Computed values

Within HSE06 hybrid DFT, UCuSb2 (space group P4/nmm) is found to have a theoretical Eg of 0.00 eV.
Within HSE06 hybrid DFT, Al3B2As5 (space group R3m) is found to have a theoretical Eg of 1.20 eV.
A neutral Ba interstitial in BaRhPd2Ga4 (space group R-3m) (32-atom cell, from the pure elements) was studied in HSE06 hybrid DFT (remark: doubtful: it includes the strain energy of another functional's geometry), where its ΔEf equals 3.37 eV.
Within PET-OMat-S (machine-learned potential), the (100) surface of LaPtPdGa2 (space group P4/nmm) (4.3 Å film) is found to have a specific surface energy of 0.93 J/m^2.
Within GGA-PBEsol, a neutral Al-on-Mg antisite (10-fold site) in BaMg8Al4 (space group I4/mmm) (52-site supercell, all Δμ = 0 relative to the elemental phases) is found to have a ΔEf of -0.03 eV.
The (101) facet of Cs2PoCl2Br4 (space group I4/mmm) (d_slab = 12.5 Å) was studied in HSE06 hybrid DFT, where its E_vac − E_VBM equals 6.92 eV.
Within r2SCAN meta-GGA, a neutral H interstitial in MnNiCu2 (space group P4/mmm) (32-site supercell, all Δμ = 0 relative to the elemental phases) is found to have a ΔEf of 0.27 eV.
Within HSEsol, the (0001) facet of CaAu3Zn3 (space group P63/m) (d_slab = 10.5 Å) is found to have a work function φ of 3.27 eV.
A neutral Mg vacancy (next to 4 Te) in Mg4STe3 (space group Pmm2) (32-site supercell, all Δμ = 0 relative to the elemental phases) was studied in vdW-DF (remark: doubtful: it includes the strain energy of another functional's geometry), where its ΔEf equals 3.54 eV.
A freestanding sheet of SbSe2 (space group R-3m) (2L) was studied in r²SCAN-L (remark: doubtful: the result may have an error that comes from the set-up or the analysis), where its work function φ equals 5.32 eV.
Within r²SCAN+rVV10, a W dopant on a Mo site in VMo2CrN4 (space group P-6m2) (1 out of 8) is found to have a density of states within about 0.4 eV of the Fermi energy of 0.464 states/eV per atom.
Within r2SCAN meta-GGA, a Ca dopant on a Sr site in Sr2AuZn4Ge3 (space group C222) (1 out of 6) is found to have a density of states within about 0.4 eV of the Fermi energy of 0.276 states/eV per atom.